Calculated properties

Cu5Al3Cr2O10 (C2/m, No. 12); r2SCAN+U; formation enthalpy -2.13 eV/atom
Mg4Te3S (Amm2); the RPA on the volume (on r2SCAN's orbitals); volume in the random-phase approximation 31.46 Å3/atom